Calculations on adsorbed SiH₃Cl on tetragonal WSi₂(112) (Si termination, 16.9 F/nm² preadsorbed) (A = 1.24 nm²) with rev-vdW-DF2 (remark: the surface itself rearranges; the layer has a lower arrangement that the search missed; may include a further rebuilding of the surface) yield a net atoms-in-molecules (AIM) charge of the adsorbate of 0.03 e, a Δφ on adsorption of -0.29 eV and a highest harmonic wavenumber of the adsorbate of 2211 cm^-1. Calculations on an O atom (bonded to 1 In and 3 Zn; 4.00 Å from the defect) at interstitial H (charge -1; as a hydroxyl; nearest metals Zn at 2.3 Å, Zn at 2.5 Å, Zn at 2.5 Å, Zn at 2.5 Å and In at 2.8 Å) in amorphous In-Zn oxide (In:Zn = 1:5) with HSE06 on r²SCAN geometries (remark: such values missed their lab check; a learned potential made the glass; it may ionize in a larger cell; metals trap two of the electrons, and in HSE06 such forms are almost never as stable as charge +1; includes a lasting rearrangement of the glass) yield a C_Q(¹⁷O) of -1.94 MHz. Calculations on an O atom (bonded to 1 In, 1 Ga and 1 Zn at 1.82 to 2.12 Å) in amorphous oxide with a metal composition of In:Ga:Zn = 2:1:2 (no defects, quench #7) with LAK on r²SCAN geometries (remark: such values missed their lab check; a learned potential made the glass) yield a C_Q(¹⁷O) of 4.88 MHz. Calculations on bond scission in adsorbed N₂H₄ to give 2 NH₂* on Pt(111) with harmonic transition-state theory on r²SCAN+rVV10//rev-vdW-DF2 (remark: the same calculation in rev-vdW-DF2 missed its lab check on barriers; only an estimate, as no saddle converged) yield a log10 of the forward rate constant in s⁻¹ at 200 °C of 6.6, a log10 of the forward rate constant in s⁻¹ at 300 °C of 7.6, a log10 of the forward rate constant in s⁻¹ at 400 °C of 8.3, a log10 of the reverse rate constant in s⁻¹ at 300 °C, per site at unit coverages of 0.4 and a common logarithm of the reaction probability per molecule striking the surface from the gas at 300 °C of 0.0. Calculations on an O atom (bonded to 3 In and 1 Zn; 3.53 Å from the defect) at an O vacancy (charge +2; the missing O was bonded to 2 In and 2 Zn; nearest metals In at 2.2 Å, Zn at 2.5 Å, Zn at 2.5 Å, Zn at 2.9 Å and Zn at 3.2 Å) in amorphous oxide with a metal composition of In:Ga:Zn = 5:1:6 with DFT-r2SCAN (remark: such values missed their lab check; a learned potential made the glass; includes a lasting rearrangement of the glass; the sign means little, as η is near 1) yield a C_Q(¹⁷O) of 2.82 MHz and an asymmetry η_Q of the quadrupole coupling tensor of 0.96. With DFT-HSE06, we obtain for O_i in a-In-Ga-Zn-O (In:Ga:Zn = 1:4:1) (mean over 4 sites with 1 In + 2 Ga around the defect's anion) (remark: a learned potential made the glass; not checked against measurements; it may sooner change its charge at some sites; a lower hop is often missed) a lowest single-hop barrier (charge -2, the spare oxide ion moves on) of 0.92 eV. Calculations on H diffusion along the Σ17 (530)[001] symmetric tilt grain boundary in bcc Mo with DFT-PBEsol (remark: the same calculation in r2SCAN missed its lab check) yield a [001] diffusion activation energy, migration plus any defect formation of 0.38 eV, a [3-50] diffusion activation energy, migration plus any defect formation of 0.75 eV, a change in diffusion activation energy from bulk to boundary (direction of lowest activation energy) of 0.21 eV and an E_a,gb(min) − E_a,bulk + ΔE_seg of -0.64 eV. With DFT-r2SCAN, we obtain for a Zn atom (bonded to 4 O; 3.03 Å from the defect) at an O vacancy holding two H (charge +2; as one H on metal and a hydroxyl; the missing O was bonded to 3 Ga; nearest metals Ga at 1.9 Å, Ga at 2.0 Å, Ga at 2.1 Å, Zn at 3.0 Å and Ga at 3.1 Å) in amorphous Ga-Zn-O with Ga:Zn = 5:1 (remark: not checked against measurements; a learned potential made the glass; without the cell's charged background, about 0.2 eV higher per unit of positive charge; with the core hole its sign may differ) an initial-state Zn 1s core-level binding energy shift relative to the Zn average in the defect-free film of 0.11 eV and an initial-state Zn 1s core-level shift (CLS) from the same atom's binding energy in the pristine structure of 0.04 eV. With r²SCAN on HSE06 geometries, we obtain for the carbon-hafnium pair (C_N–Hf_Al) in aluminum nitride (charge +1, spin 1/2, about C3v symmetry, nucleus: N with 4 Al at 1.90 to 1.95 Å, 5.09 Å from the atom with the most spin) (remark: in a test radical the isotropic part was over 25% off the all-electron value) a ¹⁴N Fermi contact hyperfine constant of 0.65 MHz and an axial part b of the ¹⁴N hyperfine interaction (A∥ = a_iso + 2b) of 0.54 MHz. With r²SCAN+rVV10//rev-vdW-DF2, we obtain for H₂O₂* → 2 OH* on Rh(111) with 1.9 EtCp/nm² preadsorbed (A = 1.57 nm²) (remark: not checked against measurements; the slab's lower magnetic state isn't used) an energy of reaction with all species adsorbed separately of -3.19 eV. Calculations on an O atom (of a hydroxyl; neighbours Zn at 2.08 Å (which has 4 O), In at 2.15 Å (6 O), In at 2.32 Å (6 O); H at 0.999 Å; 1.0 Å from the defect) at interstitial H (charge +1; as a hydroxyl; nearest metals In at 2.5 Å, Zn at 2.5 Å, Zn at 2.8 Å, In at 2.9 Å and In at 3.0 Å) in amorphous oxide with a metal composition of In:Ga:Zn = 3:2:1 with DFT-r2SCAN (remark: not checked against measurements; a learned potential made the glass; without the cell's charged background, about 0.2 eV higher per unit of positive charge; with the core hole its sign may differ) yield an initial-state O 1s core-level binding energy shift relative to the O average in the defect-free film of 0.83 eV and an initial-state O 1s core-level shift (CLS) from the same atom's binding energy in the pristine structure of 1.06 eV. Calculations on the removal of one surface atom as TaO2(g) on Ta(110) slab, initially bare, with O surface coverage of 19.6 atoms per square nanometre (cell area 0.92 nm²) with r²SCAN+rVV10 (remark: not checked against measurements; a rebuilt layer, which a real surface needn't reach; an upper bound) yield a ΔE_removal at the most favorable site found, with any ligands drawn from the surface of 10.15 eV. With DFT-r2SCAN, we obtain for the magnesium-vacancy pair (Mg_Cu–Va_O) in cuprous oxide (space group #224) (charge state -1) a net atomic charge from Bader analysis for one Cu atom 3.0 Å from the center of the defect of 0.25 e, a net atomic charge from Bader analysis for one Cu atom 3.1 Å from the center of the defect of 0.24 e, a net atomic charge from Bader analysis for one Cu atom 3.2 Å from the center of the defect of 0.60 e, an average Bader charge of 2 Cu atoms 3.3 Å from the defect center of 0.59 e, a net atomic charge from Bader analysis for one Cu atom 3.4 Å from the center of the defect of 0.24 e and a net atomic charge from Bader analysis for one O atom 3.5 Å from the center of the defect of -1.21 e. Calculations on β-Si3N4(0001) with 6.0 OH and 6.0 NH per nm², after adsorbing 4.0 HCl per nm² (1.50 nm² cell) with r²SCAN+rVV10 (remark: a rebuilt layer, which a real surface needn't reach; the starting surface has a lower form) yield a shift of the vacuum level from the unmodified surface, relative to the potential deep in the slab of 0.17 eV. Calculations on interstitial Mn in monoclinic ZrO2 (space group P21/c) (in the lowest form on its migration path) with DFT-r2SCAN (remark: a rival form or path lies close; the supercell may bias an open shell's anisotropy; not checked against measurements) yield a minimum principal component of the elastic dipole tensor, charge state +2, Fermi level at the valence band maximum (positive for expansion) of 3.2 eV, a middle eigenvalue of the elastic dipole tensor, charge state +2, E_F at the valence band maximum (positive for lattice expansion) of 8.7 eV and a maximum principal elastic dipole, charge +2, E_F − E_VBM = 0 (positive for expansion) of 13.8 eV. With B3LYP-D4/C-PCM, we obtain for the second transition state in the aqueous cleavage of the Si-O bond of Si(OH)3-OH by H2PO4⁻ (3 further explicit waters, etchant at 1 mol/L, associative path; at this point: 2 H transfers) a silicon–oxygen separation along the bond to the leaving group of 1.691 Å and an imaginary-mode frequency ν_i (magnitude) of 568 cm^-1.